Computed values

trigonal ordered Al0.5Ga0.5P (P3m1, trigonal), neutral missing gallium atom (site 2 of 2), simulation box of 32 atoms
functional: TASK
remark: doubtful: the moment doesn't fit the electron count, so bands are partly filled on this k-mesh
total spin moment per cell: 1.159 μ_B
largest local spin magnetic moment μ_spin: 0.224 μ_B

YSc4N5 (Immm), Pb substituting for Sc (site 2 of 2), 1 in 12
functional: DFT (PBE)
total spin moment per cell: 0.958 μ_B
largest local spin magnetic moment μ_spin: 0.137 μ_B

rhombohedral manganese selenide (MnSe) (R-3m, rhombohedral), neutral nitrogen interstitial defect, simulation box of 28 atoms
functional: DFT-LDA
remark: doubtful: the moment doesn't fit the electron count, so bands are partly filled on this k-mesh
total spin moment per cell: 0.852 μ_B
largest local spin magnetic moment μ_spin: 4.388 μ_B

monoclinic ordered Si0.5Ge2.5N4 (Pm, monoclinic), neutral missing germanium atom (site 1 of 5), simulation box of 28 atoms
functional: PBE+D3(BJ)
total spin moment per cell: 4 μ_B
largest local spin magnetic moment μ_spin: 0.609 μ_B